At the r2SCAN level, LaPt3P (space group P4mm) shows a room-temperature resistivity of 45.6 uOhm cm.
At the r2SCAN level, W3Cu (space group Immm) shows a room-temperature resistivity of 28.0 uOhm cm.
At the r2SCAN level, TaRu (space group Pnma) shows a room-temperature resistivity of 52.5 uOhm cm.
According to r2SCAN, CuO (space group P42/mmc) (+1.2% uniaxial strain along [001]) has a room-temperature resistivity of 35.3 uOhm cm.
At the PBEsol level, BaPd (space group R-3m) (remark: doubtful) shows a room-temperature resistivity of 39.3 uOhm cm.
At the PBEsol level, PtZnAg2 (space group P4mm) shows a room-temperature resistivity of 3.8 uOhm cm.
According to r2SCAN, Hf3ZrCN3 (space group Immm) has a room-temperature resistivity of 13.5 uOhm cm.
At the r2SCAN level, YTiPt4Al2 (space group P-6m2) (constrained to the YScPt4Al2 lattice) shows a room-temperature resistivity of 33.3 uOhm cm.
According to r2SCAN, Ba2MgAl7 (space group P-4m2) (on the lattice of Ba2ZnAl7) has a room-temperature resistivity of 22.9 uOhm cm.
At the r2SCAN level, LaYIr4 (space group F-43m) shows a room-temperature resistivity of 77.8 uOhm cm.
At the PBEsol level, Cu2GaZn3 (space group P-4m2) shows a room-temperature resistivity of 6.2 uOhm cm.
According to r2SCAN, Y3RhAl3Sn2 (space group P-62m) has a room-temperature resistivity of 35.0 uOhm cm.
According to PBEsol, PdAg3 (space group I4/mmm) has a room-temperature resistivity of 1.8 uOhm cm.
At the PBEsol level, YLuZr (space group P3m1) shows a room-temperature resistivity of 91.3 uOhm cm.
At the PBEsol level, SrCoSi (space group P4/nmm) shows a room-temperature resistivity of 19.1 uOhm cm.
At the PBEsol level, IrRuCu2Al4 (space group Cmm2) shows a room-temperature resistivity of 19.9 uOhm cm.
At the r2SCAN level, IrRu3 (space group Pmmm) shows a room-temperature resistivity of 8.3 uOhm cm.
According to r2SCAN, PdNiAgIn2 (space group P3m1) has a room-temperature resistivity of 11.1 uOhm cm.
At the PBEsol level, WRu2Li (space group Fm-3m) (constrained to the WRu2Zn lattice) shows a room-temperature resistivity of 24.3 uOhm cm.
According to r2SCAN, IrAl3 (space group Pm-3n) has a room-temperature resistivity of 28.1 uOhm cm.
At the r2SCAN level, ScRhPt2 (space group P4/mmm) (constrained to the ScRhAu2 lattice) shows a room-temperature resistivity of 18.0 uOhm cm.
According to r2SCAN, LaScC (space group Pmmn) (remark: doubtful) has a room-temperature resistivity of 125.5 uOhm cm.
At the PBEsol level, MgZrPtAg (space group F-43m) shows a room-temperature resistivity of 44.5 uOhm cm.
According to r2SCAN, MgYNiCu (space group F-43m) has a room-temperature resistivity of 21.4 uOhm cm.